Simulation summary

With r2SCAN, we obtain for La4ZnGa2 (R-3m) a n(La 5d) per atom summed over filled states of 2.2, a barycentre of the filled part of the La 5d band referenced to the Fermi energy of -1.45 eV, a n(La 4f) per atom summed over filled states of 0.1, a barycentre of the filled part of the La 4f band referenced to the Fermi energy of -0.89 eV, a n(Zn 3d) per atom summed over filled states of 9.9 and a barycentre of the filled part of the Zn 3d band referenced to the Fermi energy of -7.31 eV.

With r2SCAN, we obtain for MgTi2Pt2CuZn2 (P-4m2, #115) a n(Zn 3d) per atom summed over filled states of 10 and a barycentre of the filled part of the Zn 3d band referenced to the Fermi energy of -7.27 eV.

With r2SCAN+rVV10, we obtain for TaNb2Te4S2 (P3m1, #156) a n(Ta 5d) per atom summed over filled states of 3.7, a n(Nb 4d) per atom summed over filled states of 4.3, a barycentre of the filled part of the Nb 4d band referenced to the Fermi energy of -2.18 eV, a n(Te 5s) per atom summed over filled states of 1.8, a barycentre of the filled part of the Te 5s band referenced to the Fermi energy of -10.99 eV and a n(Te 5p) per atom summed over filled states of 4.1.

With r2SCAN, we obtain for Sc2Co2Sn (C2/c, #15) a n(Sn 5p) per atom summed over filled states of 3.3 and a barycentre of the filled part of the Sn 5p band referenced to the Fermi energy of -3.19 eV.

Calculations on Sc4FeGa12 (Im-3m) with r2SCAN yield a n(Sc 3d) per atom summed over filled states of 2.0, a barycentre of the filled part of the Sc 3d band referenced to the Fermi energy of -2.27 eV, a n(Fe 3d) per atom summed over filled states of 6.9, a barycentre of the filled part of the Fe 3d band referenced to the Fermi energy of -2.59 eV, a n(Ga 4s) per atom summed over filled states of 1.1 and a barycentre of the filled part of the Ga 4s band referenced to the Fermi energy of -6.59 eV.

With r2SCAN+rVV10, we obtain for C23H27BrO4 (P1) a n(Br 4p) per atom summed over filled states of 5.0 and a bromine 4p band centre (filled states only, valence band top at zero) of -2.82 eV.

Calculations on Sc5Te (P4/mmm, #123) with r2SCAN yield a n(Sc 3d) per atom summed over filled states of 1.9, a barycentre of the filled part of the Sc 3d band referenced to the Fermi energy of -0.97 eV, a n(Te 5s) per atom summed over filled states of 1.7, a barycentre of the filled part of the Te 5s band referenced to the Fermi energy of -12.64 eV, a n(Te 5p) per atom summed over filled states of 4.6 and a barycentre of the filled part of the Te 5p band referenced to the Fermi energy of -4.41 eV.

With r2SCAN, we obtain for V6CrFe (Cmmm, #65) a n(V 3d) per atom summed over filled states of 4.0, a barycentre of the filled part of the V 3d band referenced to the Fermi energy of -1.60 eV, a n(Cr 3d) per atom summed over filled states of 5.2, a barycentre of the filled part of the Cr 3d band referenced to the Fermi energy of -1.81 eV, a n(Fe 3d) per atom summed over filled states of 6.8 and a barycentre of the filled part of the Fe 3d band referenced to the Fermi energy of -2.32 eV.

With r2SCAN+rVV10, we obtain for Rb2NaTaS4 (P-1, #2) a n(Rb 4p) per atom summed over filled states of 6.0, a rubidium 4p band centre (filled states only, valence band top at zero) of -10.05 eV, a n(Ta 5d) per atom summed over filled states of 3.6, a n(S 3p) per atom summed over filled states of 4.9 and a sulfur 3p band centre (filled states only, valence band top at zero) of -1.63 eV.

With r2SCAN, we obtain for Pd6GeBi2 (Immm, #71) a n(Pd 4d) per atom summed over filled states of 9.3, a barycentre of the filled part of the Pd 4d band referenced to the Fermi energy of -3.17 eV, a n(Ge 4s) per atom summed over filled states of 1.4, a barycentre of the filled part of the Ge 4s band referenced to the Fermi energy of -9.63 eV, a n(Ge 4p) per atom summed over filled states of 2.7 and a barycentre of the filled part of the Ge 4p band referenced to the Fermi energy of -4.32 eV.

With r2SCAN, we obtain for Ba2Pt3InGa4 (P-4m2, #115) a n(Ba 5p) per atom summed over filled states of 5.9, a barycentre of the filled part of the Ba 5p band referenced to the Fermi energy of -13.30 eV, a n(Pt 5d) per atom summed over filled states of 9.1, a barycentre of the filled part of the Pt 5d band referenced to the Fermi energy of -3.19 eV, a n(In 5s) per atom summed over filled states of 1.1 and a barycentre of the filled part of the In 5s band referenced to the Fermi energy of -6.02 eV.

Calculations on Ba6Au3Sb (P21/m, #11) with r2SCAN yield a n(Sb 5p) per atom summed over filled states of 4.9 and a barycentre of the filled part of the Sb 5p band referenced to the Fermi energy of -1.88 eV.